[DFT (r2SCAN)] Al2PAs (F-43m): hole mass (harmonic mean over directions) = 0.307 m_e
[DFT (PBE)] In1 N7 Sc3 Y3 (No. 160), -1.5% strain applied along the [0001] axis (remark: doubtful): hole mass (harmonic mean over directions) = 0.635 m_e
[WC] Li1 Nb2 O6 Rb1 (No. 146) (remark: doubtful): hole mass (harmonic mean over directions) = 6.022 m_e
[DFT (PBEsol)] Li1 O6 Sc1 Zr2 (No. 12): hole mass (harmonic mean over directions) = 1.374 m_e